DFT results

interstitial O at the B20 CoSi(001)/N-terminated TiN(111) interface (site of lowest segregation energy, one solute atom per 1.15 nm², near-coincidence match of 6:15 surface cells, in-plane rotation 0°, misfit accommodated by straining TiN 1.5% and -2.4%) was studied in DFT (r2SCAN) (remark: an idealized interface, with no sites tried inside the TiN; may not be fully relaxed; the host has moments that may be an artifact; the interface was relaxed in a higher electronic state), where its shortest O-Si distance from the solute equals 1.68 Å, its shortest O-Co distance from the solute equals 1.96 Å, its Bader charge of the O solute equals -1.66 e and its Voronoi volume of the O solute equals 10.0 Å³.